Calculated properties

a C vacancy near the interface of SiO2 on 4H-SiC(11-20), 0.8 Å into the 4H-SiC from interface 2, at a site bonded to 1 O + 3 Si
functional: HSE06
remark: one site in one model; the defect moves or rebonds away from this site; includes a wider rearrangement of the stack; a charge may be bound only by the small cell; an unsure charge correction; this method missed its lab check
E(0/-3) − E_V in terms of the 4H-SiC valence band edge: 2.79 eV
0/-3 charge-transition level with respect to the 4H-SiC CBM, positive below it: 0.35 eV
ε(0/-3) − E_VBM, a-SiO₂: 4.90 eV
conduction band minimum of amorphous SiO₂ minus the (0/-3) charge transition level: 2.57 eV